Calculated properties

| crystal | space group | system | method | result | experimental value |
|---|---|---|---|---|---|
| Na3Nb5O10 | Amm2 | - | r²SCAN | calculated density 5.20 g cm⁻³; cohesive energy of the solid 6.09 eV per atom; DOS at the Fermi level 0.22 per eV per atom | - |
| BeAl2VO6 | P-1 | - | r2SCAN+U | calculated density 3.83 g cm⁻³; decomposition energy ΔEd (compound minus competing phases) 73 meV per atom | - |
| CaPb3 | Pm-3m | - | PBE | calculated density 8.99 g cm⁻³; decomposition energy ΔEd (compound minus competing phases) -64 meV per atom; cohesive energy of the solid 3.02 eV per atom; DOS at the Fermi level 0.30 per eV per atom | - |
| BaSbCl | P2_1/m, #11 | treated as non-magnetic | HSEsol | calculated density 5.31 g cm⁻³ | - |
| MgFe2F6 | P1 | - | r2SCAN+U | calculated density 3.93 g cm⁻³ | - |
| sodium yttrium fluoride | P3, #143 | - | r²SCAN | calculated density 4.33 g cm⁻³; cohesive energy of the solid 5.46 eV per atom | NaYF4 (β, fluorite structure, Fm-3m): density 3.87 g/cm³ (298 K) |
| Ca7Gd2O10 | R-3m, #166 | - | r²SCAN | calculated density 4.67 g cm⁻³; decomposition energy ΔEd (compound minus competing phases) 50 meV per atom; cohesive energy of the solid 5.99 eV per atom | - |
| NaHfON | R3m, #160 | - | r2SCAN+rVV10 | calculated density 7.75 g cm⁻³; decomposition energy ΔEd (compound minus competing phases) 45 meV per atom; cohesive energy of the solid 6.13 eV per atom | - |